α-cristobalite SiO2(101) with 4.9 Q3 silanols (single Si-OH) per nm², reaction O-SiH2I* + H2O → O-SiH2(OH)* + HI (co-reactant's ligand exchange; following O-H* + SiH2I2 → O-SiH2I* + HI; the grafted Si is bonded to one O of the surface), 1.63 nm² cell; transition-state theory on r2SCAN+rVV10 (remark: this method missed its lab check on barriers); lg(k/s⁻¹), adsorbed state → TS, at 300 °C 7.0; lg(k/s⁻¹), adsorbed state → TS, at 400 °C 7.7
stepped Si(001)-(2×1) with nonrebonded SB steps, H-terminated except at the reaction site, reaction BH2* + H* → BH* + H2(g) (elimination from an adsorbed fragment; the group's H leaves with the other site's H) at two neighbouring atoms of a step's edge (Si-BH2 and Si-H), 4.73 nm² cell; transition-state theory on HSE06-D3(BJ)//r2SCAN+rVV10 (remark: not checked against measurements; a spin crossing wasn't calculated); log10 of the rate coefficient for crossing the barrier, in s⁻¹, at 400 °C -5.8; log10 of the rate coefficient for crossing the barrier, in s⁻¹, at 600 °C -1.5; log10 of the rate coefficient for crossing the barrier, in s⁻¹, at 800 °C 1.3; log10 of the rate coefficient for crossing the barrier, in s⁻¹, at 1000 °C 3.2